Compound, Space group, Case, Functional, Remark, Result
α-cristobalite SiO2(101) surface with 4.9 single silanol groups per nm², -, "band of the Si-O stretch of O bonded to Hf and Si (mixed with the Hf-O stretch of O bonded to Hf and Si; one mode per cell) at the reacting site before the step O-HfCl3* + HCOOH → O-HfCl2(O2CH)* + HCl (earlier: HfCl4 binds at O-H and loses Cl as HCl), 1.6 nm² cell", DFT-PBEsol, such values missed their lab check in r2SCAN+rVV10, harmonic vibrational wavenumber ν̃ 1010 cm⁻¹
ordered Ga0.75Al0.25P, P-43m, "silver at the aluminum position, an ordered alloy", DFT-HSE06, -, emission linewidth at 300 K for electron capture by the -1 charge state 0.24 eV
HfZrO4, Pc, "F on O's site next to Ga on Hf's site, polar orthorhombic phase, Hf and Zr in alternate (001) planes, charge -1, spin 1/2, on the O site with 2 Hf and 1 Zr at a mean 2.11 Å, about C1 symmetry, nucleus: Hf with 7 O at 2.04 to 2.26 Å, 3.5 Å from the atom with the most spin", DFT-HSE06, this charge is never the stable one; the isotropic part lacks core polarization, smallest-magnitude principal value of the ¹⁷⁷Hf hyperfine tensor 5.09 MHz; ¹⁷⁷Hf HFC principal value Aii (second largest in magnitude) 5.67 MHz; ¹⁷⁷Hf A-tensor eigenvalue of largest magnitude 7.09 MHz
WC, P-6m2, "Hf migration by the vacancy mechanism, on W's site, paired with a vacancy of W", DFT-r2SCAN, -, Bader atomic charge of hafnium in the transition-state configuration 1.93 e; magnetic moment of Hf at the transition state 0 μB; transition-state relaxation volume 4.6 Å^3; shortest Hf-C interatomic distance at the saddle point 2.22 angstrom; shortest Hf-W interatomic distance at the saddle point 2.85 angstrom
SiH3N(CH3)2* on Co/Si-terminated CoSi2(110), -, -, rev-vdW-DF2, "an adsorbed state has a lower form, perhaps behind a barrier", ΔZPE_ads 0.06 eV; q_ads (Bader) 0.06 e; Δφ on adsorption at 1.21 nm² per adsorbate -0.84 eV; ω_max of the adsorbate (harmonic) 3010 cm⁻¹
"silicon-doped diamond (Fd-3m, 1.56% of C sites substituted, 2.8×10²¹ cm⁻³)", -, "periodic array of neutral dopants, at the undoped r2SCAN lattice, no spin-orbit coupling", HSE06 on r2SCAN geometries, not checked against measurements; other states lie between the host-like edges, computed lowest unoccupied minus highest occupied band energy in the doped supercell over the k-point set 5.028 eV
4H-SiC, -, "antisite carbon on the silicon sublattice adjacent to fluorine at the carbon position, 4H polytype, charge -3, on the Si site with 4 C at 1.89 to 1.90 Å, atom: C with 3 Si at 1.76 to 1.77 Å, 2.4 Å from the defect", DFT-r2SCAN, -, C Bader charge q (ground state) -2.61 e; change in C Bader charge relative to the perfect crystal 0.12 e
bare (010) surface of β-Ga2O3, -, "band of the Hf-Cl stretch of Cl bonded to Hf (one mode per cell) at the reacting site after the step HfCl4 → HfCl3* + Cl*, 1.4 nm² cell", r2SCAN+rVV10, "not checked against measurements; other bonds also changed, which the equation doesn't show; the product may have lower forms", out-of-plane IR intensity per cell 19 km/mol
"hydroxylated wurtzite ZnO(0001), with 5.6 bridging OH per nm²", -, "surface Zn atom (bonded to 3 O, and to O of the adsorbate; 1.2 Å below the adsorbate-free surface's top heavy atom) beside the adsorbed product of the step O-Sn(OMe)3* + H2O → O-Sn(OH)(OMe)2* + MeOH (earlier: Sn(OMe)4 monomer binds at O-H and loses OMe as MeOH), coverage 0.92 per nm²", HSE06 ΔSCF on r2SCAN+rVV10 geometries, "its lab check passed, but had no case like this; the slab has an unscreened polarization field; the slab's own field lowers the top's lines by roughly 0.2 eV against the substrate's; its calibration, in a metal, may not carry over; the product may have lower forms", "EB(Zn 2p3/2) (adsorbate-free surface E_vac = 0, calibrated to one experimental line) 1024.44 eV"
one magnesium atom on free-standing monolayer 1H-MoSe2 with oxygen in place of one selenium of the upper face, -, "where it lands from above, in a periodic sheet of 81 atoms", r2SCAN+rVV10, -, E_HOMO − E_vac (atom side) -4.46 eV; LUMO energy relative to the vacuum level on the atom's side -4.00 eV
reaction Cu(hfac)(vtms)(g) + 7/2 [AlH(CH3)2]2(g) → CuAl2(s) + Al(hfac)(CH3)2(g) + 4 Al(CH3)3(g) + vtms(g) + 7/2 H2(g), -, "hfac: hexafluoroacetylacetonate, vtms: vinyltrimethylsilane, SiC5H12", optB88-vdW//rev-vdW-DF2, "this method missed its lab check, putting depositions too far uphill", "reaction energy (electronic) 0.20 eV; ΔrG at 200 °C, pi = 1 bar for every gas -3.48 eV; ΔrG at 300 °C, pi = 1 bar for every gas -4.19 eV; ΔrG at 400 °C, pi = 1 bar for every gas -4.90 eV"
clean m-HfO2(-111), -, "Br atom (bonded to O of the surface) of reacted Br2 (split into Br (on Hf) and Br (on O)), coverage 0.76 per nm²", HSE06 ΔSCF on r2SCAN+rVV10 geometries, "its lab check passed, but had no case like this; other products may be lower; less sure, as electrons probably drifted into a level that the hole pulls down", "EB(Br 3d5/2) (adsorbate-free surface E_vac = 0, calibrated to one experimental line) 76.16 eV"
copper substituting for nickel at the Σ3 (111)[1-10] symmetric tilt grain boundary in fluorite NiSi2, -, "most stable site, one solute atom per 0.88 nm²", DFT-r2SCAN, -, shortest Cu-Si distance from the solute 2.34 angstrom; q_Bader of the Cu solute -0.62 e; atomic volume of the Cu solute (Voronoi) 13.8 Å^3
amorphous indium gallium zinc oxide with an atomic ratio of In:Ga:Zn = 2:3:1, -, "O atom (neighbours Ga at 1.91 Å (which has 3 O), Ga at 1.99 Å (5 O), Zn at 2.02 Å (4 O), In at 2.29 Å (5 O); 2.67 Å from the defect) at an O vacancy holding one H (charge -1; as H on metal; the missing O was bonded to 2 In, 1 Ga and 1 Zn; nearest metals In at 2.1 Å, Zn at 2.1 Å, Ga at 2.3 Å, In at 2.9 Å and Ga at 3.4 Å)", HSE06 on r2SCAN geometries, "such values missed their lab check; a learned potential made the glass; it may ionize in a larger cell; metals trap two of the electrons, and in HSE06 such forms are almost never as stable as charge +1", ¹⁷O C_Q -3.29 MHz; EFG asymmetry parameter η 0.56
protonolysis channel of the gas-phase RhF6 + CH3CH(CH3)OH reaction leading to Rh(CH3CH(CH3)O)F5 + HF, -, -, ωB97M-V//ωB97X-D3(BJ), this method missed its lab check on activation energies, "ΔH_act at 298 K (quartet PES, separated reactants as zero) -64.7 kJ/mol"
bixbyite In2O3, -, "vanadium at the indium position, charge +1, spin 1/2, on the In site with 6 O at a mean 2.19 Å, about C2 symmetry, nucleus: In with 6 O at 2.11 to 2.38 Å, 3.39 Å from the atom with the most spin, mean of 2 alike", PBEsol on HSE06 geometries, -, NQCC of ¹¹⁵In -105 MHz; spin-up minus spin-down electron count in the atom's Voronoi cell 0.002 electrons
"shorted Hf0.5Zr0.5O2-based FeCAP (Pca21 phase, (111) orientation) with Pt(111) electrodes", -, "6 cation planes thick, ordered alloy, fcc Pt strained to fit the film, abrupt single-domain model, polarization counted from cubic fluorite, with 1 O added for each outermost cation at its top interface", LDA on r2SCAN+rVV10 geometries, "not checked against measurements; an electrode reconstructed; such voltages were far off in lab checks, mostly with the wrong sign", Vbi at D = 0 (top electron barrier minus bottom) 0.60 V
4-layer stack of GaSe in AbbA CaaC BccB CbbC stacking, -, "sites lettered from the bottom, anions in capitals", rev-vdW-DF2 with spin-orbit coupling, not checked against measurements, mean electrostatic potential at the atomic positions in layer 2 referenced to that in layer 1 (bottom layer counted first) 36.8 mV; mean electrostatic potential at the atomic positions in layer 3 referenced to that in layer 2 (bottom layer counted first) 24.2 mV; mean electrostatic potential at the atomic positions in layer 4 referenced to that in layer 3 (bottom layer counted first) -12.9 mV
amorphous ternary oxide containing gallium and zinc in a mole ratio of 1 to 1, -, "O atom (neighbours Ga at 1.79 Å (which has 4 O), Zn at 1.92 Å (4 O), Zn at 2.05 Å (5 O); 2.67 Å from the defect) at interstitial H (charge -1; as H on metal; nearest metals Ga at 1.6 Å, Zn at 1.7 Å, Zn at 2.7 Å, Ga at 2.7 Å and Ga at 3.2 Å)", DFT-r2SCAN, "such values missed their lab check; a learned potential made the glass; usually not the lowest form at this charge; includes a lasting rearrangement of the glass; the sign means little, as η is near 1", ¹⁷O C_Q -3.94 MHz; EFG asymmetry parameter η 0.93
SiH4* → SiH3* + H* on Ru/Si-terminated CsCl-type RuSi(110) with 8.2 Cl/nm² preadsorbed, -, 0.97 nm² cell, harmonic transition-state theory on rev-vdW-DF2, "this method missed its lab check on clean surfaces' barriers; the surface itself rearranges; the layer has a lower arrangement that the search missed; the layer rearranges into a higher form than its reference, and a lower one may exist; the search may have missed a lower arrangement of the layer", decadic logarithm of the forward rate coefficient in s⁻¹ at 200 °C 9.3; decadic logarithm of the forward rate coefficient in s⁻¹ at 300 °C 10.0; decadic logarithm of the forward rate coefficient in s⁻¹ at 400 °C 10.4
monoclinic ZrO2, P21/c, "tantalum at the zirconium position adjacent to interstitial oxygen, charge 0, spin 1/2, about C1 symmetry, nucleus: Zr with 8 O at 2.08 to 2.36 Å, 2.11 Å from the atom with the most spin", PBEsol on HSE06 geometries, this charge is never the stable one; the isotropic part is numerically unsure by about 3 MHz; the isotropic part lacks core polarization, isotropic hyperfine parameter a for zirconium-91 13.1 MHz
the gas-phase dissociative electron attachment e⁻ + ScEt2(OH) → ScEt(OH) + C2H5⁻, -, -, B2GP-PLYP-D3(BJ)//ωB97X-D3(BJ), not checked against measurements, thermodynamic threshold (T = 0 K) 3.12 eV
β-Si3N4 (0001) facet functionalized with NH2 at 6.0/nm² and NH at 6.0/nm², -, "C atom (in a molecule with no bond to the surface; bonded to 3 H and N; one of 6 alike) of intact adsorbed HfCp(NMe2)3, coverage 0.67 per nm²", HSE06 ΔSCF on r2SCAN+rVV10 geometries, not checked against measurements, ΔBE(C 1s) vs. C bonded to 3 H and 1 N in HfCp(NMe2)3(g) -0.60 eV
Si–Si bond rupture on H₂O attack in aqueous medium (silicon represented by the cluster SiH2(SiH3)–SiH3), -, "4 further explicit waters, in pure water, direct path with no adduct", LC-ωPBE-D3(BJ)/SMD//B3LYP-D4, this method missed its lab check, activation free energy at 25 °C (largest rise from the reactants or any earlier minimum) 135.7 kJ/mol; log10(k_Eyring/s⁻¹) per bond at 25 °C in pure water -11.0
"P21/c Hf0.5Zr0.5O2 with C substituting on 3.12% of anion sites, charge-balanced by O vacancies at 3.12% site concentration", -, "stress-free, one quasi-random Hf16Zr16C2O60 cell", r2SCAN+rVV10, not checked against measurements, bulk modulus (Voigt–Reuss–Hill average) 195 GPa; Hill-averaged shear modulus 95 GPa
amorphous indium gallium zinc oxide with an atomic ratio of In:Ga:Zn = 4:1:1, -, "Zn atom (bonded to 4 O; 4.00 Å from the defect) at an O vacancy (charge 0; the missing O was bonded to 4 In; nearest metals In at 1.8 Å, In at 2.1 Å, In at 2.2 Å, In at 2.8 Å and In at 3.5 Å)", DFT-r2SCAN, such values missed their lab check; a learned potential made the glass; includes a lasting rearrangement of the glass, nuclear quadrupole coupling constant C_Q of ⁶⁷Zn -21.8 MHz; EFG asymmetry parameter η 0.89
amorphous indium gallium zinc oxide with an atomic ratio of In:Ga:Zn = 1:1:2, -, "O atom (bonded to 1 In, 1 Ga and 1 Zn; 3.07 Å from the defect) at an O vacancy (charge 0; the missing O was bonded to 1 In and 2 Zn; nearest metals Zn at 1.6 Å, Zn at 1.6 Å, In at 2.1 Å, Zn at 2.8 Å and In at 3.0 Å)", DFT-r2SCAN, not checked against measurements; a learned potential made the glass; with the core hole its sign may differ, initial-state contribution to the O 1s binding energy shift from the average over O atoms in the defect-free film -0.26 eV; initial-state ΔBE(O 1s) vs. the same atom without the defect -0.11 eV
cubic ZnSe, -, "hydrogen at the selenium position, charge +1, H relaxed off the site, no free-carrier scattering, 1e20 defects/cm³", PBEsol (partly with r2SCAN force constants) + T-matrix and Boltzmann transport, the same calculation in r2SCAN missed its lab check on dopants that give free carriers; the defect's scattering is probably a little low, mean phonon-defect scattering rate τ⁻¹ at a frequency of 0.5 THz 0.40 ns⁻¹; mean phonon-defect scattering rate τ⁻¹ at a frequency of 1 THz 12 ns⁻¹; mean phonon-defect scattering rate τ⁻¹ at a frequency of 1.5 THz 77 ns⁻¹; mean phonon-defect scattering rate τ⁻¹ at a frequency of 2 THz 67 ns⁻¹; mean phonon-defect scattering rate τ⁻¹ at a frequency of 3 THz 88 ns⁻¹
aqueous-phase scission of the indium–arsenic bond in In(OH)2(H2O)-AsH2 (a molecular model for InAs) by HF, -, "no further explicit waters, etchant at 1 mol/L, an alternative to the lowest path found, a path on which the metal first binds the new group", r2SCAN-D4/SMD//B3LYP-D4, "this method missed its lab check; the metal has fewer neighbors than in many solids, so may react far more easily than its film; the metal may hold too few waters; ωB97M-V's barriers on metals are below measured ones", activation free energy at 25 °C (largest rise from the reactants or any earlier minimum) 102.9 kJ/mol
clean (110) surface of AlSb, -, "reaction AsH2C(CH3)3(g) → AsHC(CH3)3* + H* (dissociative adsorption; AsHC(CH3)3 goes to the Al atom and H to the Sb atom) at two bonded surface atoms (bare Al and bare Sb), 1.61 nm² cell", r2SCAN+rVV10, -, Bader charge of reacting Sb (TS) -1.31 e; Bader charge of reacting Al (TS) 1.83 e; Bader charge of reacting As (TS) -0.03 e; Bader charge of reacting H (TS) -0.10 e
gaseous Rh(Me-amd), -, "name: (N,N'-dimethylacetamidinato)rhodium", G0W0@ωB97X-D3(BJ)//ωB97X-D3(BJ), not checked against measurements; a ground state's spin is unsure, "EB of occupied level 13 (numbered from the HOMO, degenerate levels grouped) 14.6 eV; EB of occupied level 14 (numbered from the HOMO, degenerate levels grouped) 15.4 eV; EB of occupied level 15 (numbered from the HOMO, degenerate levels grouped) 16.0 eV; EB of occupied level 16 (numbered from the HOMO, degenerate levels grouped) 16.1 eV; EB of occupied level 17 (numbered from the HOMO, degenerate levels grouped) 17.1 eV; EB of occupied level 18 (numbered from the HOMO, degenerate levels grouped) 21.0 eV"
"La,Sc-codoped polar orthorhombic (Pca2_1) ZrO2 with La on 6.25% and Sc on 6.25% of the cation sites and compensating vacancies on 3.12% of the O sites", -, "stress-free, one quasi-random Zr28La2Sc2O62 cell", r2SCAN+rVV10, a more distorted form of the stress-free polar phase is lower, mass per unit volume 5.880 g/cm^3; effective polar optical phonon frequency 289 cm⁻¹